First-principles data

At the r2SCAN level, NbPtCu3Ni intermetallic (R3m) shows a mixing energy relative to NbPtCu4 and NbPtNi4 in the F-43m structure of -6.223 meV per atom.